formula  case  theory  remark  energy of the pre-reaction complex relative to the gas-phase molecule and the bare glass [eV]
As2Se3 in the amorphous state  reaction Se-Se + HF → Se-F + H-Se of one molecule with one Se-Se bond, at one 2.35 Å bond picked for a low transition state, for a low product and as typical, with the attacked Se bonded to 1 Se and 1 As, and the leaving Se to 1 Se and 1 As at an angle of 101° to the bond  PBE0-D3(BJ) on r2SCAN+rVV10 geometries  not checked against measurements; a learned potential made the glass  -0.22